Q: What does hybrid DFT (HSE06) give for a nearest-neighbor Al_Y–Al_Y pair in C-type Y2O3 (remark: the host may rearrange around Al_Y–Al_Y(+2))?
A: The E(2+/+) - E_VBM is 0.79 eV and the E_CBM - E(2+/+) is 4.87 eV.

Q: What does r²SCAN with HSE06 band edges give for an Al_Si center in BaSc2Si3O10 (space group P21/m, #11) (Wyckoff position 2e at (0.43, 0.25, 0.01)) (remark: further charges may be stable)?
A: The number of singly occupied orbitals in the 0 charge state is 1 and the number of singly occupied orbitals in the -1 charge state is 0.00.

Q: What does hybrid DFT (HSE06) give for BS2(100) (space group P21/c, #14) (outermost layer S, subsurface 2 S, from the bulk band edges)?
A: The IP is 6.42 eV.

Task: estimate the hybrid DFT (HSE06) result for the (10-1) surface of X2-Er2SiO5 (space group C2/c) (ending in O over O and Er, from the bulk band edges) (remark: 4f levels left out).
Answer: IP 8.26 eV